Simulation summary

Within HSE06, V_O with 2 added H near the a-HfO2/a-InGa3Zn2O8 interface (5.8 Å into the amorphous HfO2 from interface 1) (remark: one site in one model; shallow levels aren't counted; the passivant doesn't stay bonded at the defect) is found to have an only stable charge state within the gap of amorphous InGa3Zn2O8 of 4 e.
near-interface oxygen vacancy in a-Al2O3/a-InGa3Zn2O8 (1.2 Å into the amorphous Al2O3 from interface 2, at a site bonded to 3 Al) was studied in r²SCAN (remark: one site in one model; shallow levels aren't counted; a nearby site is lower; a lower state of another sort isn't counted; a lower structure may be missing), where its only stable charge state within the gap of amorphous InGa3Zn2O8 equals 2 e.